First-principles data

KOH·H2O (P21/c, monoclinic) by r2SCAN => avg. Bader vol. (K) 19.6 Å3, avg. Bader vol. (O) 18.4 Å3, avg. Bader vol. (H) 1.7 Å3